[RPBE//rev-vdW-DF2] elementary step CH3C(C)CHCCH2* + * → CH3C(C)CH* + CH2C* on Ru(0001) (remark: not checked against measurements): ΔE of reaction with adsorbates at infinite separation = -0.21 eV
[optB88-vdW//rev-vdW-DF2] decomposition of surface-bound BH2 to surface-bound BH and hydrogen adatom on Mo(110) (remark: not checked against measurements): ΔE of reaction with adsorbates at infinite separation = 0.12 eV